- zircon-type ZrSiO$_4$, rhenium substituting for zirconium (Re$_{Zr}$): DD-RSH-CAM nearest-neighbour Re–O distance, charge state 0 2.01 Å, off-center displacement of Re (charge state 0) 0.36 Å, nearest-neighbour Re–O distance, charge state -1 2.06 Å, off-center displacement of Re (charge state -1) 0.40 Å, nearest-neighbour Re–O distance, charge state -2 2.11 Å, off-center displacement of Re (charge state -2) 0.61 Å